Simulation summary

SiO2(101) (α-cristobalite, 4.9 single silanols/nm²), band of the bend of OH bonded to Si (the higher in wavenumber of 2 such; one mode per cell) at the reacting site before the step Hf-O-H* + AlMe3 → Hf-O-AlMe2* + CH4 (earlier: HfCl4 binds at O-H and loses Cl as HCl, then H2O replaces the grafted group's Cl with OH, releasing HCl (three times)), cell area 1.6 nm² / DFT-PBEsol (remark: not checked against measurements; rough, from few k-points) / IIR per cell (in-plane, x + y) 46 km/mol
InGaZnO4 (amorphous, low density, 5.53 g/cm³), Ga atom (neighbours O at 1.84, 1.84 and 1.89 Å; H at 1.60 Å; nearest metal Ga at 3.07 Å; 1.6 Å from the defect) at an O vacancy holding one H (charge 0; as H on metal; the missing O was bonded to 1 In, 1 Ga and 1 Zn; nearest metals Ga at 1.7 Å, Zn at 2.2 Å, In at 2.3 Å, Ga at 2.8 Å and Ga at 3.3 Å) / DFT-r2SCAN (remark: a learned potential made the glass; it may ionize in a larger cell; this form is never the stable one in HSE06) / integrated s spin density within the atom's PAW sphere 0.014 electrons / p-orbital spin population in the atom's PAW sphere 0.019 electrons / net spin of d character in the atom's projector augmented-wave sphere 0.002 electrons
m-HfO2, fluorine incorporated on the oxygen sublattice adjacent to sulfur incorporated on the oxygen sublattice, charge 0, spin 1/2, on the O site with 3 Hf at a mean 2.08 Å and the O site with 3 Hf at a mean 2.08 Å, about C1 symmetry, nucleus: Hf with 6 O at 2.03 to 2.32 Å and 1 S at 2.40 Å, 4.45 Å from the atom with the most spin / DFT-HSE06 (remark: hardly checked against measurements for such a metal; this charge is never the stable one; the orbital term is left out, and may be large; the isotropic part lacks core polarization) / isotropic hyperfine coupling constant of ¹⁷⁷Hf 11.0 MHz / ¹⁷⁷Hf anisotropic hyperfine parameter b (A∥ = a + 2b) 0.49 MHz
the reaction AlClF2* → AlClF* + F* on Al-terminated D023-ZrAl3(110) / harmonic transition-state theory on rev-vdW-DF2 (remark: this method missed its lab check on barriers) / log₁₀ of the forward rate constant kf (s⁻¹) at 200 °C 7.8 / log₁₀ of the forward rate constant kf (s⁻¹) at 300 °C 8.8 / log₁₀ of the forward rate constant kf (s⁻¹) at 400 °C 9.4 / log10(k_rev/s⁻¹) at 300 °C, per site at unit coverages 10.6 / base-10 logarithm of the reactive sticking coefficient at 300 °C 0.0
amorphous In-Ga-Zn-O (In:Ga:Zn = 1:4:1), O atom (bonded to 3 Ga and 1 Zn; 3.09 Å from the defect) at an O vacancy holding one H (charge +1; as H on metal; the missing O was bonded to 2 Ga; nearest metals Ga at 1.8 Å, Ga at 2.4 Å, Zn at 2.7 Å, Ga at 2.9 Å and Zn at 3.0 Å) / DFT-r2SCAN (remark: such values missed their lab check; a learned potential made the glass; the sign means little, as η is near 1) / ¹⁷O quadrupolar coupling constant C_Q 1.15 MHz / asymmetry parameter η of the electric field gradient tensor 0.91
MgO (Fm-3m), interstitial P, charge -1, no free-carrier scattering / PBEsol (partly with r2SCAN force constants) + T-matrix and Boltzmann transport (remark: the same calculation in r2SCAN missed its lab check on dopants that give free carriers; the defect's scattering is probably a little low) / defect concentration at which κ_latt(300 K) is 10% below its defect-free value 1.1e+19 per cm³ / defect concentration at which κ_latt(300 K) is 50% below its defect-free value 1.5e+20 per cm³
gas-phase ligand exchange Co(acac)2 + AlH(CH3)2 → CoH(acac) + Al(acac)(CH3)2, acac: acetylacetonate / r2SCAN-D4//ωB97X-D3(BJ) (remark: not checked against measurements) / transition-state enthalpy at 298 K relative to the separated reactants, quartet path, step 2 of 2 -107.5 kJ/mol
reaction Al(CH3CH(CH2)CH3)(Cp)* → Al(Cp)* + CH3CH(CH2)CH3* on Al/Cu-terminated η2-CuAl(001) (axes b < c < a) / optB88-vdW//rev-vdW-DF2 (remark: this method puts whole depositions too far uphill) / reaction energy for separately adsorbed reactants and products -0.22 eV
GaN(0001), with three F for every four top Ga atoms, ligand transfer F* + Hacac → acac* + HF, which hands acac to a top Ga atom (originally bonded to 3 N and 3 F), 1.40 nm² cell / ωB97M-V//r2SCAN+rVV10 (remark: not checked against measurements; other bonds change too; the polar slab has an unscreened field) / E(separated products) − E(most strongly bound state found) 1.39 eV
(111) surface of iridium with 25% of its fcc hollows occupied by oxygen in a 2×2 superstructure, C atom (bonded to 2 H, N and C; C-N 1.39 Å, C-C 1.51 Å) of intact adsorbed SiH3(NEt2), areal coverage of 0.98 per square nanometer / RPBE ΔSCF on r2SCAN+rVV10 geometries (remark: its lab check passed, but had no case like this; at best metastable, as a reacted form is lower) / BE(C 1s) relative to the Fermi edge with single-line experimental calibration 284.84 eV
carbon-doped polar orthorhombic HfO2 (space group Pca2_1), C on 1.56% of anion sites, compensating V_O on 1.56% of O sites, unstrained Hf32CO62 supercell / DFT-PBEsol (remark: not checked against measurements) / bulk modulus (Voigt–Reuss–Hill average) 222 GPa / Hill-averaged shear modulus 106 GPa
Y2Si2O7 with an amorphous structure, one Ar atom, at one cell's bottleneck, in a ring of 3 Y, 3 Si and 6 O atoms, centred 1.81 Å from the nearest atom of the undisturbed glass, closest contact Ar to O 2.54 Å / r2SCAN+rVV10 (remark: a learned potential made the glass; bonds of the glass change) / hopping distance for the barrier crossing 3.3 Å / max. net displacement of a matrix atom in the diffusion jump 0.8 Å / energy barrier for that single jump from its higher-energy side at coarser settings 0.09 eV / migration energy Em for that individual jump from its deeper side, computed with coarser settings 2.62 eV
rhombohedral AlF3, interstitial manganese / r2SCAN with HSE06 band edges (remark: a lower state may be missing; an unsure finite-size correction; such peaks were too low in GaN) / peak photon energy emitted if hole capture by the +1 charge state is radiative 6.15 eV
the reaction MoO(acac)2(OH)* → MoO(acac)2* + OH* on Mo(111), acac: acetylacetonate / rev-vdW-DF2 (remark: this method puts whole depositions too far uphill; close to its periodic image, so may depend on the cell's size) / reaction energy for separately adsorbed reactants and products 0.09 eV
single Co adatom on the Cu(100) surface alloy with 25 at.% Cr in the outermost layer / transition-state theory on PBEsol (remark: not checked against measurements; a lower route may have been missed; the added element's arrangement is assumed) / per-path rate constant for hopping in the lowest-barrier direction at 25 °C 4.1 s⁻¹ / per-path rate constant for hopping in the lowest-barrier direction at 100 °C 1000 s⁻¹ / per-path rate constant for hopping in the lowest-barrier direction at 250 °C 570000 s⁻¹ / per-path rate constant for hopping in the lowest-barrier direction at 400 °C 1.9e+07 s⁻¹
hexagonal La2O3 (P-3m1), aluminum incorporated on the lanthanum sublattice adjacent to nitrogen incorporated on the oxygen sublattice, charge 0, spin 1/2, on the O site with 6 La at a mean 2.73 Å, about Cs symmetry, nucleus: Al with 4 O at 1.79 to 1.81 Å, part of the defect, 3.57 Å from the atom with the most spin / PBEsol on HSE06 geometries (remark: this charge is never the stable one; the isotropic part lacks core polarization) / isotropic hyperfine parameter a for ²⁷Al -1.45 MHz / ²⁷Al anisotropic hyperfine constant b (A∥ = a + 2b) 0.41 MHz